{"formula": "BaSiF6 (barium silicofluoride)", "sg": "R-3m", "case": "uniaxial ε_[0001] = +3%, ε⊥ = 0", "xc": "HSE06 hybrid DFT", "mean nearest-neighbour distance [Å]": 1.837, "shortest Ba–X distance (X in the first shell) [Å]": 2.828, "first-shell Ba bond distance (max.) [Å]": 2.949}
{"formula": "Rb4GaBr5", "sg": "I4", "case": "on the lattice of K4GaBr5", "xc": "HSE06 hybrid DFT", "mean nearest-neighbour distance [Å]": 3.151, "Rb-site bond length averaged over the 6 nearest neighbours [Å]": 3.343}
{"formula": "ordered Hf0.5Zr0.5B", "sg": "P4/mmm", "case": "lattice fixed to that of HfZrC2", "xc": "DFT (PBEsol)", "mean nearest-neighbour distance [Å]": 2.319, "B-site bond length averaged over the 6 nearest neighbours [Å]": 2.319}
{"formula": "MgTiRhAl", "sg": "F-43m", "case": "on the lattice of MgTiRhGa", "xc": "r2SCAN meta-GGA", "mean nearest-neighbour distance [Å]": 2.686, "Al-site bond length averaged over the 8 nearest neighbours [Å]": 2.686}
{"formula": "AgZn2InSe4", "sg": "I-42m", "case": "-4.5% (001) biaxial strain, out-of-plane dimension fixed", "xc": "HSE06 hybrid DFT", "mean nearest-neighbour distance [Å]": 2.443, "shortest Ag–X distance (X in the first shell) [Å]": 2.551, "first-shell Ag bond distance (max.) [Å]": 2.551}
{"formula": "RuSi (ruthenium monosilicide)", "sg": "Pnma", "case": "lattice fixed to that of PtSi", "xc": "DFT (PBEsol)", "mean nearest-neighbour distance [Å]": 2.462, "Ru-site bond length averaged over the 10 nearest neighbours [Å]": 2.667}
{"formula": "Ca3PbF8", "sg": "Pm-3m", "case": "+1.6% biaxial strain in the (001) plane, other dimensions held", "xc": "r2SCAN meta-GGA", "mean nearest-neighbour distance [Å]": 2.417, "shortest F–X distance (X in the first shell) [Å]": 2.407, "first-shell F bond distance (max.) [Å]": 2.929}
{"formula": "PbCd3Se2S2", "sg": "C2", "case": "strained +4.5% in shear between [001] and [010]", "xc": "DFT (PBEsol)", "mean nearest-neighbour distance [Å]": 2.585, "shortest Cd–X distance (X in the first shell) [Å]": 2.504, "first-shell Cd bond distance (max.) [Å]": 2.692}
{"formula": "ordered GaAs0.4Sb0.6", "sg": "Imm2", "case": "lattice fixed to that of In5As2Sb3", "xc": "r2SCAN meta-GGA", "mean nearest-neighbour distance [Å]": 2.702, "Ga-site bond length averaged over the 4 nearest neighbours [Å]": 2.763}
{"formula": "ordered ZnS0.25Se0.75", "sg": "Cm", "case": "-1.5% (001) biaxial strain, out-of-plane dimension fixed", "xc": "r2SCAN meta-GGA", "mean nearest-neighbour distance [Å]": 2.370, "shortest S–X distance (X in the first shell) [Å]": 2.313, "first-shell S bond distance (max.) [Å]": 2.344}
{"formula": "Bi2PS", "sg": "R-3m", "case": "on the lattice of Bi2AsS", "xc": "DFT (PBEsol)", "mean nearest-neighbour distance [Å]": 2.928, "P-site bond length averaged over the 6 nearest neighbours [Å]": 2.904}
{"formula": "In2Al5P3As4", "sg": "R3m", "case": "on the lattice of In2Ga5P3As4", "xc": "r2SCAN meta-GGA", "mean nearest-neighbour distance [Å]": 2.442, "Al-site bond length averaged over the 4 nearest neighbours [Å]": 2.449}